Simulation summary

crystal	symmetry	system	method	remark	⁷⁵As isotropic hyperfine coupling constant a<sub>iso</sub> [MHz]	axial hyperfine interaction parameter b for ⁷⁵As (where A∥ = a + 2b) [MHz]
zinc-blende GaAs	F-43m	vanadium (V, which isn't a vacancy) on Ga's site, charge -1, spin 3/2, about C3v symmetry, nucleus: As with 4 Ga at 2.44 to 2.45 Å, 6.08 Å from the atom with the most spin, mean of 3 alike	r²SCAN on HSE06 geometries	the isotropic part lacks core polarization; in a test radical the isotropic part was over 25% off the all-electron value	14.1	-0.26